Calculated properties

When substitutional Sn adjacent to a N interstitial (Sn_Si–N_i) in elemental silicon (Cs-symmetric defect, net charge -1) is calculated with PBEsol at r2SCAN's lattice, the mean N–Si distance over 3 neighbors of the defect N atom in a 64-site cell with one k-point is 1.755 Å. We ran RPBE at r2SCAN's lattice on substitutional N on the C site adjacent to substitutional N on the C site (N_C–N_C) in 4H-carborundum (polytype 4H, total charge Q = 0, local symmetry Cs) and found that its average N–Si bond length (3 bonds) for the defect N atom farther from its nearest Si is 1.852 Å and its mean bond length d_N–Si over 3 bonds of the defect N that forms the shortest single N–Si contact is 1.820 Å.